Simulation summary

Crystal & Space group & Method & Result & experiment \\
\hline
Rb$_2$Pm$_2$PaSe$_6$ & C2/m & r2SCAN+rVV10 shifted to the HSE06 gap & refractive index at 589 nm normal to the ab plane 2.15; refractive index n along [010] at λ = 589 nm 2.54; a-axis refractive index at 589 nm 2.54 & - \\
Sc$_2$W$_3$Si$_4$ & P2$_1$/c & r2SCAN & average volume per atom 16 Å^3/atom & - \\
CsFeBr$_4$ & Pnma & HSE06 & maximum magnitude of the atomic-sphere moment μ(Fe) 3.92 μB; maximum magnitude of the atomic-sphere moment μ(Br) 0.13 μB & - \\
CaCuAgSi$_2$ & I$\bar{4}$m2 & r2SCAN & shear elastic modulus 51.1 GPa; tensile modulus 129 GPa; Poisson's ratio 0.27; mass density 5.05 g/cm^3; modulus of hydrostatic compression 91.4 GPa; universal anisotropy 0.16 & - \\
Mn$_2$ZrO$_6$ & C2/m & r2SCAN+U shifted to the HSE06 gap & refractive index in the long-wavelength limit 2.48; high-frequency dielectric constant 6.14; 589 nm refractive index 2.68; birefringence Δn at long wavelengths 0.187; birefringence at a wavelength of 589 nm 0.372; direct-transition absorption onset at α = 1 × 10⁴ cm⁻¹ 2.58 eV & - \\
Sc5Si3 & I4/mcm & r2SCAN & shear elastic modulus 49.9 GPa; tensile modulus 126 GPa; Poisson's ratio 0.26; mass density 3.34 g/cm^3; modulus of hydrostatic compression 85.6 GPa; universal anisotropy 1.1 & Sc5Si3 (P63/mcm): density = 3.299 g/cm³ (X-ray) \\
C$_{14}$H$_{22}$O$_8$P$_2$S$_2$ & P$\bar{1}$ & r2SCAN+rVV10 & main component V$_{zz}$ of the EFG tensor at P -3.04 ×10²¹ V/m²; phosphorus electric field gradient (EFG) asymmetry parameter 0.61; main component V$_{zz}$ of the EFG tensor at S -20.2 ×10²¹ V/m²; sulfur electric field gradient (EFG) asymmetry parameter 0.41; unsigned quadrupole coupling constant (QCC) of S 33.8 MHz; S NQR frequency ν$_{NQR}$ (highest line) 17.4 MHz & - \\
Ca$_4$MgNi$_3$Si$_8$O$_{24}$ & C2 & r2SCAN+U & ⟨V$_{Bader}$⟩(Ca) 11.6 Å³; ⟨V$_{Bader}$⟩(Mg) 4.5 Å³; ⟨V$_{Bader}$⟩(Ni) 8.7 Å³; ⟨V$_{Bader}$⟩(Si) 2.8 Å³; ⟨V$_{Bader}$⟩(O) 14.1 Å³ & - \\
Ca$_4$FeO$_5$ & C2/m & r2SCAN+U & average volume per atom 13 Å^3/atom & - \\
Ti$_3$As & I$\bar{4}$ & r2SCAN & average volume per atom 16 Å^3/atom & - \\
Rb2MoOCl5 & I4mm & r2SCAN+U+rVV10 & calculated energy band gap 2.6 eV & - \\
Bi$_3$GeS$_6$ & Cmc2$_1$ & r2SCAN+rVV10 & bare plasma frequency ω$_{pl}$ 1.81 eV; v$_F$,rms 2.72 ×10⁵ m/s; product of resistivity and mean free path 44.5 ×10⁻¹⁶ Ω m²; ω$_p$,min 1.53 eV; plasma frequency along the direction where it is highest 1.95 eV; resistivity × MFP along the best axis 40.4 ×10⁻¹⁶ Ω m² & - \\
Fr$_2$RbBiCl$_6$ & P2$_1$/c & r2SCAN+rVV10 & per-atom electron population of the occupied Rb(4p) states 6.0; normalized first moment of the occupied Rb 4p projected density of states about the VBM -8.82 eV; per-atom electron population of the occupied Bi(6s) states 2.0; normalized first moment of the occupied Bi 6s projected density of states about the VBM -8.59 eV; per-atom electron population of the occupied Bi(6p) states 1.8; per-atom electron population of the occupied Cl(3p) states 5.6 & - \\
SrAgSF & P4/nmm & GW (G0W0 from r2SCAN) & calculated energy band gap 2.6 eV & - \\
Sr3NiInO6 & C2/c & r2SCAN+U & average volume per atom 14 Å^3/atom & - \\
Cs$_4$CaMn$_3$F$_{12}$ & Im$\bar{3}$m & r2SCAN+U & T$_N$ 34 K; mean-field transition temperature T$_{MF}$ 53 K; paramagnetic Curie–Weiss temperature -55 K; bandwidth of spin-wave excitations 5.5 meV; largest spin-wave velocity 2.1 km s⁻¹ & - \\
Sc$_2$ZrAgO & P4/mmm & r2SCAN & D(E$_F$) 0.41 per eV per atom & - \\
Na$_2$CoGeO$_4$ & Pc & r2SCAN+U & K$_0$ 77 GPa & - \\
GdRuGe & Pnma & r2SCAN & average volume per atom 19 Å^3/atom & - \\
CaMg5Ni2 & Immm & r2SCAN & mean atoms-in-molecules (AIM) charge on Ca 1.37 e; mean atoms-in-molecules (AIM) charge on Mg 1.17 e; mean atoms-in-molecules (AIM) charge on Ni -3.62 e & - \\
SrSnO$_2$ & Pmmn & r2SCAN+SOC & energy separation of the spin-split valence bands 0.00 meV; VB spin-splitting coefficient α 0.00 eV Å; magnitude of the conduction-band spin splitting 0.00 meV; conduction-band spin-splitting coefficient α 0.00 eV Å & - \\
Sc$_3$Zr$_2$In$_4$ & C2/m & r2SCAN & D(E$_F$) 0.55 per eV per atom & - \\
La$_3$CdAlS$_7$ & P6$_3$ & r2SCAN & slope of E$_g$ versus pressure -51.5 meV/GPa; calculated bandgap volume deformation potential α$_V$ 2.90 eV; calculated logarithmic volume derivative of the minimum direct bandgap 2.62 eV; modulus of hydrostatic compression 56.4 GPa & - \\
La$_2$Pt$_3$Ga$_2$ & Cmcm & r2SCAN & mean atoms-in-molecules (AIM) charge on La 1.61 e; mean atoms-in-molecules (AIM) charge on Pt -1.32 e; mean atoms-in-molecules (AIM) charge on Ga 0.36 e & - \\